Calculated properties

r2SCAN meta-GGA gives an O atom (bonded to 1 In, 1 Ga and 2 Zn; 3.74 Å from the defect) at interstitial H (charge -1; as a hydroxyl; nearest metals Ga at 2.4 Å, Zn at 2.5 Å, Ga at 2.7 Å, In at 2.9 Å and Zn at 3.0 Å) in InGaZnO₄ in a low-density amorphous state at 5.53 g/cm³ (remark: such values missed their lab check; a learned potential made the glass; metals trap two of the electrons, and in HSE06 such forms are almost never as stable as charge +1; includes a lasting rearrangement of the glass) a ¹⁷O quadrupole coupling C_Q (eQV_zz/h) of -1.76 MHz and an asymmetry η_Q of the quadrupole coupling tensor of 0.57.